## Sr2MgIn4Al3 in No. 115
r²SCAN results
nearest neighbours (In–Al): 2.68 Å
nearest neighbours (Mg–In): 2.86 Å
nearest neighbours (Sr–Al): 3.53 Å

## SnH6C2OSF2 in P-1
r2SCAN+rVV10 results
elastic constant (C11): 20.8 GPa
elastic constant (C12): 8.5 GPa
elastic constant (C13): 9.2 GPa
elastic constant (C22): 24.5 GPa
elastic constant (C23): 5.8 GPa
elastic constant (C33): 22.3 GPa